crystal & symmetry & functional & result & lab value \\
\hline
CaU3Ti8O24 & P-1 & r2SCAN+U & nearest neighbours (Ti–O) 1.81 Å; nearest neighbours (U–O) 2.15 Å; nearest neighbours (Ca–O) 2.30 Å & - \\
La$_2$PbBr$_8$ & C2/m, no. 12 & r2SCAN+rVV10 & energy above hull 45 meV/atom; cohesive energy 4.04 eV/atom; density 5.18 g/cm³; formation energy with spin-orbit coupling -1.888 eV/atom & - \\
Ti$_2$Ba$_2$F$_{11}$ & P3$_2$21, no. 154 & r2SCAN+U & nearest neighbours (Ti–F) 1.88 Å; nearest neighbours (Ba–F) 2.59 Å & - \\
VMn$_2$Tl$_3$F$_9$ & P-3m1, no. 164 & r2SCAN+U & volume 15.1 Å³/atom & - \\
GeTaF$_7$ & P2$_1$/m, no. 11 & r2SCAN+rVV10 & quadrupole coupling size (Ta) 2555 MHz; highest NQR line (Ta) 524 MHz & - \\
Zr3RhAl3Ge2 & P-62m & r2SCAN & electrons per atom (filled shells, Ge 4s) 1.2; band centre from the Fermi level (filled shells, Ge 4s) -9.88 eV; electrons per atom (filled shells, Ge 4p) 3.0; band centre from the Fermi level (filled shells, Ge 4p) -3.87 eV & - \\
C$_6$H$_8$IN$_3$O$_2$ & P-1, no. 2 & r2SCAN+rVV10 & energy of formation -0.09 eV/atom & - \\
Ir$_2$RhFe & I4/mmm, no. 139 & r2SCAN & states at Fermi level with spin-orbit coupling 0.72 per eV per atom; cohesive energy with spin-orbit coupling 5.76 eV/atom & - \\
ThK$_2$O$_3$ & C2/m, no. 12 & r2SCAN & distance to the next valence band 0.03 eV & - \\
C$_9$H$_7$ClN$_2$ & P-1, no. 2 & r2SCAN+rVV10 & nearest neighbours (C–H) 1.08 Å; nearest neighbours (C–N) 1.29 Å; nearest neighbours (C–Cl) 1.75 Å & - \\
Pt$_4$Ni$_3$Ta$_2$ & C2/m, no. 12 & r2SCAN & resistivity times mean free path along worst axis 23.7 ×10⁻¹⁶ Ω m² & - \\
Ir$_2$RuSc$_8$ & C2/m, no. 12 & r2SCAN & field gradient Vzz (Ru) 6.68 ×10²¹ V/m²; field gradient's asymmetry (Ru) 0.84; quadrupole coupling size (Ru) 74.3 MHz; highest NQR line (Ru) 20.2 MHz & - \\
YMg & Cmmm & r2SCAN & resistivity times mean free path along worst axis 60.3 ×10⁻¹⁶ Ω m² & - \\
Pd$_9$MgSb$_2$ & P4/mmm, no. 123 & r2SCAN & mean Bader charge (Mg) 1.61 e; mean Bader charge (Pd) -0.33 e; mean Bader charge (Sb) 0.70 e & - \\
Y5Rh2Au & I4/mcm & r2SCAN & bulk modulus 74 GPa & - \\
AlBa$_2$F$_7$ & C2/c, no. 15 & HSE06 & theoretical band gap 8.83 eV & - \\
Y9C4OI8 & Pmmn & r2SCAN+rVV10 & reflectance (450 nm) 22 %; reflectance (550 nm) 23 %; reflectance (633 nm) 21 %; reflectance (650 nm) 21 % & - \\
GaN & P42/mnm & r2SCAN shifted to the HSE06 gap & refractive index at long wavelengths 2.19; electronic permittivity 4.81; refractive index at 589 nm 2.26; birefringence at long wavelengths 0.002; birefringence at 589 nm 0.005; Abbe number 22 & GaN (wurtzite, P63mc): refractive index = 2.29 (at 1240 nm), electronic permittivity = 5.35 (high-frequency) \\
SnNi$_5$Si & P4/mmm, no. 123 & r2SCAN & resistivity times mean free path along worst axis 33.9 ×10⁻¹⁶ Ω m² & - \\
(NH$_4$)$_3$Zr$_2$(SO$_4$)F$_9$·2H$_2$O & C2/m, no. 12 & r2SCAN+rVV10 & nearest neighbours (H–O) 0.98 Å; nearest neighbours (N–H) 1.02 Å; nearest neighbours (S–O) 1.48 Å; nearest neighbours (H–F) 1.79 Å; nearest neighbours (Zr–F) 1.97 Å & - \\
ZrFeCl$_6$ & C2/c, no. 15 & r2SCAN+U+rVV10 & hole mass (along a) 8.6 m_e & - \\
ZrCeF$_7$ & P2$_1$, no. 4 & r2SCAN+U & electron density of states mass 27 m_e; effective density of conduction states at 300 K 3.5e+21 per cm³; distance to the next conduction band of its spin 0.00 eV; distance to the conduction bottom of the other spin 0.65 eV; hole density of states mass 29 m_e; effective density of valence states at 300 K 3.9e+21 per cm³ & - \\
Zr6SnSb2 & P-62m & r2SCAN & interband ε2 (3 eV) 13; interband ε2 (5 eV) 7.7 & - \\
ZrPdSr$_2$O$_6$ & P2$_1$/c, no. 14 & r2SCAN & elastic constant (C46) -3.5 GPa & - \\
CrB-type NiPr & - & r2SCAN & states at the Fermi level 0.77 per eV per atom & - \\
ZnCoSc & P-62m, no. 189 & r2SCAN & site moments (Sc) -0.12 μB & - \\
AgCa$_2$Sr$_8$ & Immm, no. 71 & r2SCAN & theoretical band gap 0.00 eV & - \\
PbAc2Br8 & C2/m & r2SCAN+rVV10 shifted to the HSE06 gap & refractive index at 589 nm (at 40° from c) 2.00; refractive index at 589 nm (at 39° from a) 2.12; refractive index at 589 nm (along b) 2.13 & - \\
Sn$_4$Pt$_3$MgBa$_2$ & P-4m2, no. 115 & r2SCAN & absorption of a small sphere in water (400 to 700 nm) 26 μm²/μm³; absorption of a small sphere in water (700 to 1350 nm) 7.2 μm²/μm³ & - \\
CsI4 & P21/c & r2SCAN+rVV10 & distance to the next valence band 0.00 eV & - \\
Sc$_6$SbP$_2$Se$_3$ & C2/m, no. 12 & r2SCAN & shear modulus 56.2 GPa; Young's modulus 138 GPa; Poisson ratio 0.23; density 4.60 g/cm³; hydrostatic bulk modulus 84.7 GPa; universal anisotropy index 0.32 & - \\
Ge$_{12}$Si$_{17}$P$_3$ & P1, no. 1 & r2SCAN & electrons per atom (filled shells, P 3p) 3.6; band centre from the Fermi level (filled shells, P 3p) -5.05 eV & - \\